Zr₂AsTe₂ (R3̄m)
functional: r²SCAN
ΔEf: -1.19 eV per atom

PaRu₃C (protactinium ruthenium carbide) (Pm3̄m)
functional: r²SCAN
cell volume per atom: 14.3 A^3/atom

Mn₃Fe₆Ga₃Ge₂ (manganese iron gallium germanide) (P6̄m2), (0001) facet
functional: RPBE
N adsorption energy (RPBE): -0.55 eV
O adsorption energy (RPBE): -0.24 eV
difference in energy of adsorption (N minus O) at the GGA-RPBE level: -0.31 eV

CsCl-type RuSi(211) (Pm3̄m)
functional: r²SCAN
E_surf: 2.02 J m⁻²

isolated In atom in bulk Ag subjected to +0.7 GPa at 425 °C
functional: our DFT code (LDA)
remark: positive pressure is hydrostatic tension
solute-vacancy binding energy Eb: 0.119 eV
impurity–vacancy exchange barrier: 0.510 eV
jump attempt frequency: 2.07 THz
decimal logarithm of the solute diffusion coefficient in square centimetres per second: -14.78

AcIrInSn2 (P4/nmm)
functional: r²SCAN
ΔEf: -0.62 eV per atom

PbPtF₆ (lead platinum fluoride) (R3̄)
functional: optB86b-vdW
ΔEf: -1.88 eV per atom

K8OBr6 (Fm-3m), site: K1
functional: r2SCAN+U ΔSCF estimate
estimated 5d level depth (EC − E_5d) of divalent europium: 0.32 eV

Ir₅Ga₄Sn intermetallic (I4mm), (001) facet, another termination
functional: r²SCAN
E_surf: 1.51 J m⁻²

YRu₂ intermetallic (Fd3̄m)
functional: r²SCAN
remark: the magnetic order is undecided
net spin moment: 0.12 μ_B/atom

spinel CdAl₂O₄ (Fd3̄m)
functional: HSE06
calculated E_gap: 4.48 eV

ThSF₂ (Pmmn)
functional: r²SCAN
cell volume per atom: 16.3 A^3/atom

AgTi₂TaS₆ (silver titanium tantalum sulfide) (P3̄1m), (0001) facet
functional: r2SCAN+rVV10
vacuum work function: 3.98 eV

HfNI (R3̄m)
functional: r2SCAN+rVV10
cell volume per atom: 20.6 A^3/atom

KLiTe (potassium lithium telluride) (P4/nmm)
functional: r2SCAN+rVV10
mass density: 3.25 g/cm³
ΔE vs. competing phases: -68 meV per atom
E_coh: 2.94 eV per atom

Sn in Si(001) at −1% strain under Cl at Δμ = −0.27 eV
functional: r²SCAN
E_surf: 0.670 J m⁻²
chemical potential for surface clearing: -0.983 eV
margin to a phase boundary: 0.71 eV
E_seg: -0.141 eV

RaSeS(111) (P4/mmm)
functional: r2SCAN+rVV10
E_surf: 0.39 J m⁻²

ZnGaAlSe₄ (zinc gallium aluminum selenide) (I4̄)
functional: r2SCAN+rVV10
net spin moment: 0.00 μ_B/atom

PbAcI (lead actinium iodide) (P3̄m1)
functional: r2SCAN+rVV10
net spin moment: 0.00 μ_B/atom

BaMg3SnBiF (P4/nmm), ion: Mg, by: vacancy
functional: the learned potential PET-MAD (on structures that it relaxed and DFT didn't)
Mg vacancy migration barrier from a machine-learned potential: 0.50 eV

CaYAlO4 (I4mm)
functional: r²SCAN
electronic contribution to the dielectric constant: 3.81
min. optical phonon freq. (Γ point): 128 cm⁻¹
frequency of the highest optical mode at the Γ point (LO–TO splitting included): 867 cm⁻¹

Cu2O, doped with 10^18.5 cm⁻³ Na, grown at 1000 °C with anion share 1
functional: VASP (PBEsol)
acceptor level EA: 0.145 eV

LiTiTe2 (P-3m1), face: (0 0 1)
functional: r2SCAN+rVV10, with faces that PET-OMat relaxed and DFT didn't
E_form (5 nm NP, MLFF-only slab relaxation): -0.928 eV per atom

NiPtGe (nickel platinum germanide) (P4/nmm), (110) facet, spin-paired calculation
functional: r²SCAN
E_surf: 1.42 J m⁻²